Computed values

| crystal | symmetry | case | method | remark | result |
|---|---|---|---|---|---|
| monoclinic HfO2 | P21/c | interstitial H, charge 0, spin 1/2, about C1 symmetry, nucleus: O with 1 H at 1.80 Å and 3 Hf at 2.07 to 2.15 Å, 1.8 Å from the atom with the most spin | DFT-HSE06 | this charge is never the stable one | isotropic ¹⁷O hyperfine coupling a -74.7 MHz; axial ¹⁷O hyperfine coupling b (A∥ = a + 2b) -23.2 MHz; quadrupole coupling eQVzz/h of ¹⁷O 1.19 MHz; field-gradient asymmetry η 0.89; net spin on the atom (in its Voronoi cell) 0.138 electrons; net s spin on the atom (in its PAW sphere) 0.009 electrons |
| alpha-Al2O3 | R-3c | Cl on O's site next to a vacancy of Al, charge -1, spin 1/2, about C1 symmetry, nucleus: O with 4 Al at 1.85 to 2.08 Å, 2.31 Å from the atom with the most spin | DFT-HSE06 | - | isotropic ¹⁷O hyperfine coupling a -28.7 MHz; axial ¹⁷O hyperfine coupling b (A∥ = a + 2b) -19.6 MHz; quadrupole coupling eQVzz/h of ¹⁷O 3.10 MHz; field-gradient asymmetry η 0.53; net spin on the atom (in its Voronoi cell) 0.111 electrons; net s spin on the atom (in its PAW sphere) 0.004 electrons |
| hexagonal GeO2 | - | vacancy–H complex (V(O)–H(i)), charge 0, spin 1/2, about C1 symmetry, nucleus: O with 2 Ge at 1.74 to 1.79 Å, 4.25 Å from the atom with the most spin | r2SCAN on HSE06 geometries | this charge is never the stable one; in a test radical the isotropic part was over 25% off the all-electron value | isotropic ¹⁷O hyperfine coupling a -56.8 MHz; axial ¹⁷O hyperfine coupling b (A∥ = a + 2b) -11.6 MHz |
| HfZrO4 | Pc | Al on Hf's site, polar orthorhombic phase, Hf and Zr in alternate (001) planes, charge +1, spin 1, about C1 symmetry, nucleus: O with 2 Hf at 2.09 to 2.19 Å, 1 Zr at 2.23 Å and 1 O at 2.26 Å, 4.97 Å from the atom with the most spin | DD-PBE0 on HSE06 geometries | a lower, rearranged state exists | isotropic ¹⁷O hyperfine coupling a -27.0 MHz; axial ¹⁷O hyperfine coupling b (A∥ = a + 2b) -28.9 MHz; quadrupole coupling eQVzz/h of ¹⁷O -4.67 MHz; net spin on the atom (in its Voronoi cell) 0.354 electrons |
| sinoite (Si2N2O) | - | Cu incorporated on the Si sublattice (Cu(Si)), charge +1, spin 2, about C1 symmetry, nucleus: O with 1 Si at 1.61 Å and 1 Cu at 1.78 Å, 1.78 Å from the atom with the most spin | PBEsol on HSE06 geometries | - | isotropic ¹⁷O hyperfine coupling a -7.14 MHz; axial ¹⁷O hyperfine coupling b (A∥ = a + 2b) 5.28 MHz; net spin on the atom (in its Voronoi cell) 0.297 electrons |
| bixbyite In2O3 | Ia-3 | F–N complex (F(O)–N(O)), charge +1, spin 1/2, about C1 symmetry, nucleus: O with 4 In at 2.17 to 2.22 Å, 2.91 Å from the atom with the most spin | PBEsol on HSE06 geometries | - | isotropic ¹⁷O hyperfine coupling a -5.38 MHz; axial ¹⁷O hyperfine coupling b (A∥ = a + 2b) -9.29 MHz; quadrupole coupling eQVzz/h of ¹⁷O 1.83 MHz; net spin on the atom (in its Voronoi cell) 0.055 electrons |
| 4H-SiC | P63mc | Cl on C's site next to interstitial O, 4H polytype, charge 0, spin 1/2, on the quasi-cubic site of C, about Cs symmetry, nucleus: O with 3 Si at 1.68 to 1.99 Å, part of the defect, 3.91 Å from the atom with the most spin | DD-PBE0 on HSE06 geometries | - | isotropic ¹⁷O hyperfine coupling a -2.66 MHz; axial ¹⁷O hyperfine coupling b (A∥ = a + 2b) -0.19 MHz; quadrupole coupling eQVzz/h of ¹⁷O 4.74 MHz; net spin on the atom (in its Voronoi cell) 0.001 electrons |
| wurtzite ZnO | P6_3mc | P incorporated on the O sublattice (P(O)), charge 0, spin 1/2, about C1 symmetry, nucleus: O with 4 Zn at 1.97 to 1.98 Å, 3.22 Å from the atom with the most spin | DFT-HSE06 | - | isotropic ¹⁷O hyperfine coupling a -25.0 MHz; axial ¹⁷O hyperfine coupling b (A∥ = a + 2b) -9.79 MHz; quadrupole coupling eQVzz/h of ¹⁷O -0.75 MHz; field-gradient asymmetry η 0.31; net spin on the atom (in its Voronoi cell) 0.061 electrons; net s spin on the atom (in its PAW sphere) 0.003 electrons |
| Hf1 O4 Si1 | I4_1/amd | F incorporated on the O sublattice (F(O)), charge 0, spin 1/2, about Cs symmetry, nucleus: O with 1 Si at 1.62 Å and 2 Hf at 2.10 to 2.30 Å, 1.62 Å from the atom with the most spin, mean of 2 alike | r2SCAN on HSE06 geometries | this charge is never the stable one; in a test radical the isotropic part was over 25% off the all-electron value | isotropic ¹⁷O hyperfine coupling a -40.7 MHz; axial ¹⁷O hyperfine coupling b (A∥ = a + 2b) -8.36 MHz |
| monoclinic Ga2O3 | - | C incorporated on the O sublattice (C(O)), charge +1, spin 1/2, on the O site with 3 Ga at a mean 1.87 Å, about Cs symmetry, nucleus: O with 4 Ga at 1.83 to 2.10 Å, 2.72 Å from the atom with the most spin, mean of 2 alike | r2SCAN on HSE06 geometries | this charge is never the stable one; in a test radical the isotropic part was over 25% off the all-electron value | isotropic ¹⁷O hyperfine coupling a -14.7 MHz; axial ¹⁷O hyperfine coupling b (A∥ = a + 2b) -7.88 MHz |
| Ga1 In1 O4 Zn1 | P2/m | F at an interstitial site (F(i)), Ga and Zn ordered in rows, charge +2, spin 3/2, about Cs symmetry, nucleus: O with 2 Ga at 1.84 to 2.09 Å and 1 Zn at 2.24 Å, 5.75 Å from the atom with the most spin, mean of 2 alike | PBEsol on HSE06 geometries | - | isotropic ¹⁷O hyperfine coupling a -9.03 MHz; axial ¹⁷O hyperfine coupling b (A∥ = a + 2b) -21.5 MHz; quadrupole coupling eQVzz/h of ¹⁷O -4.81 MHz; net spin on the atom (in its Voronoi cell) 0.430 electrons |
| rutile TiO2 | - | Fe incorporated on the Ti sublattice (Fe(Ti)), charge +2, spin 2, about Cs symmetry, nucleus: O with 1 Fe at 1.76 Å and 2 Ti at 2.08 to 2.18 Å, 1.76 Å from the atom with the most spin, mean of 2 alike | DFT-HSE06 | - | isotropic ¹⁷O hyperfine coupling a -8.12 MHz; axial ¹⁷O hyperfine coupling b (A∥ = a + 2b) -11.0 MHz; quadrupole coupling eQVzz/h of ¹⁷O -5.04 MHz; field-gradient asymmetry η 0.36; net spin on the atom (in its Voronoi cell) 0.251 electrons; net s spin on the atom (in its PAW sphere) 0.005 electrons |